RuZnSn₄ intermetallic in I4/mcm, #140, Ag replacing Ru (Ag_Ru), on 1 of 4 sublattice sites by HISS → DOS near EF (about ±0.4 eV) 0.331 states/eV per atom
LaIr₂Ga₂ intermetallic in P4/nmm, #129, neutral Ir on the La site (Ir_La), 30-atom simulation cell by DFT-PBEsol → DOS near EF (about ±0.4 eV) 0.534 states/eV per atom
Pd₅Ag intermetallic in P4/mmm, #123, neutral missing Pd atom (v_Pd) (site 3 of 3), 54-atom simulation cell by DFT-HSE06 → DOS near EF (about ±0.4 eV) 0.925 states/eV per atom
Pd₂In₃ intermetallic in P3̄m1, #164 by r²SCAN+rVV10 (remark: doubtful) → DOS near EF (about ±0.4 eV) 0.297 states/eV per atom
FeCo₂PtNi₄ intermetallic in Pmmm, #47, neutral missing Ni atom (v_Ni) (next to 4 Co, 4 Fe and 4 Ni), 32-atom simulation cell by r²SCAN+rVV10 → DOS near EF (about ±0.4 eV) 0.759 states/eV per atom, spin polarisation in the vicinity of the Fermi level -64.23 %, total magnetic moment per cell 40.23 μ_B, highest spin moment of any atom 3.061 μ_B
La2Pd4As3Te in P-4m2 by DFT-HSE06 → DOS near EF (about ±0.4 eV) 0.374 states/eV per atom
Sc₄Ag₂ZnGa intermetallic in R3̄m, #166 by DFT-HSE06 → DOS near EF (about ±0.4 eV) 0.528 states/eV per atom
Se₇TaTeW₃ in P3m1, #156, Mo replacing W (Mo_W) (site 1 of 3), x_Mo = 8.33% by HSE06+D3(BJ) (remark: doubtful: the cells may be in different spin or electronic states, so their differences needn't come from the stated change) → DOS near EF (about ±0.4 eV) 0.127 states/eV per atom
CMo₅N₇Nb₃ in Pm, #6 by r²SCAN+SOC → DOS near EF (about ±0.4 eV) 0.288 states/eV per atom
ZrCuAl₂ intermetallic in C2/m, #12, Ti replacing Zr (Ti_Zr) (16-fold site), on 1 of 9 sublattice sites by DFT-HSE06 → DOS near EF (about ±0.4 eV) 0.238 states/eV per atom
Ni₂AuSn₄ intermetallic in R3̄m, #166 by DFT-PBEsol → DOS near EF (about ±0.4 eV) 0.369 states/eV per atom
MoSi2-type PdTi₂ by r²SCAN+rVV10 → DOS near EF (about ±0.4 eV) 0.681 states/eV per atom